Computed values

Calculations on cubic ScAgZnAl in F-43m with HSE12 yield a C44 of 63.21 GPa, a Poisson's ratio νH in the Hill approximation of 0.316, a longitudinal acoustic velocity (polycrystalline average) of 4.973 km/s, a shear sound speed (polycrystalline) of 2.580 km/s and an elastic-constant Debye temperature TD of 333.2 K.
With MACE-MPA-0 (machine-learned potential), we obtain for rhombohedral BaCoS2O8 in R-3 a C44 of 25.45 GPa, a Poisson's ratio νH in the Hill approximation of 0.266, a longitudinal acoustic velocity (polycrystalline average) of 4.460 km/s, a shear sound speed (polycrystalline) of 2.518 km/s and an elastic-constant Debye temperature TD of 350.7 K.
With DFT-PBEsol, we obtain for Cs2NaSbBr6 in Fm-3m a C44 of 5.97 GPa, a Poisson's ratio νH in the Hill approximation of 0.287, a longitudinal acoustic velocity (polycrystalline average) of 2.641 km/s, a shear sound speed (polycrystalline) of 1.445 km/s and an elastic-constant Debye temperature TD of 145.6 K.
Calculations on tetragonal Sc2FeAl4Ge2 in I4/mmm with MACE-MPA-0 (machine-learned potential) yield a C44 of 44.70 GPa, a Poisson's ratio νH in the Hill approximation of 0.259, a longitudinal acoustic velocity (polycrystalline average) of 6.334 km/s, a shear sound speed (polycrystalline) of 3.611 km/s and an elastic-constant Debye temperature TD of 463.3 K.
Calculations on CsGeSbCl6 in P312 with DFT-PBEsol (remark: doubtful: the cell is unstable against strain in DFT) yield a C44 of 5.80 GPa, a Poisson's ratio νH in the Hill approximation of 0.379, a longitudinal acoustic velocity (polycrystalline average) of 2.526 km/s, a shear sound speed (polycrystalline) of 1.116 km/s and an elastic-constant Debye temperature TD of 114.9 K.
Calculations on YSc4AlN6 in P3m1 with MACE-MPA-0 (machine-learned potential) yield a C44 of 133.4 GPa, a Poisson's ratio νH in the Hill approximation of 0.206, a longitudinal acoustic velocity (polycrystalline average) of 9.052 km/s, a shear sound speed (polycrystalline) of 5.507 km/s and an elastic-constant Debye temperature TD of 802.0 K.
Calculations on rhombohedral ordered SnS0.2Se0.6Te0.2 in R3m with PET-OMat-S (machine-learned potential) yield a C44 of 9.34 GPa, a Poisson's ratio νH in the Hill approximation of 0.366, a longitudinal acoustic velocity (polycrystalline average) of 2.801 km/s, a shear sound speed (polycrystalline) of 1.286 km/s and an elastic-constant Debye temperature TD of 141.5 K.
With DFT-PBEsol, we obtain for trigonal ordered In0.5Ga0.25Al0.25Sb in P3m1 a C44 of 18.94 GPa, a Poisson's ratio νH in the Hill approximation of 0.287, a calculated Vickers hardness (empirical relation) of 3.508 GPa, a longitudinal acoustic velocity (polycrystalline average) of 3.822 km/s, a shear sound speed (polycrystalline) of 2.091 km/s and an elastic-constant Debye temperature TD of 219.2 K.
With PET-OMat-S (machine-learned potential), we obtain for hexagonal CaAu2 in P6/mmm a C44 of 17.14 GPa, a Poisson's ratio νH in the Hill approximation of 0.385, a longitudinal acoustic velocity (polycrystalline average) of 2.690 km/s, a shear sound speed (polycrystalline) of 1.163 km/s and an elastic-constant Debye temperature TD of 137.2 K.
Calculations on TiTcPdAl in F-43m with vdW-DF2 yield a C44 of 78.74 GPa, a Poisson's ratio νH in the Hill approximation of 0.289, a longitudinal acoustic velocity (polycrystalline average) of 5.998 km/s, a shear sound speed (polycrystalline) of 3.266 km/s and an elastic-constant Debye temperature TD of 432.6 K.
Calculations on beta1-K2ThF6 with PET-OMat-S (machine-learned potential) yield a C44 of 14.54 GPa, a Poisson's ratio νH in the Hill approximation of 0.303, a longitudinal acoustic velocity (polycrystalline average) of 3.814 km/s, a shear sound speed (polycrystalline) of 2.029 km/s and an elastic-constant Debye temperature TD of 264.7 K.
With EAM (force field), we obtain for tetragonal AuCu2Ag in P4/mmm a C44 of 61.66 GPa, a Poisson's ratio νH in the Hill approximation of 0.396, a longitudinal acoustic velocity (polycrystalline average) of 3.646 km/s, a shear sound speed (polycrystalline) of 1.515 km/s and an elastic-constant Debye temperature TD of 208.8 K.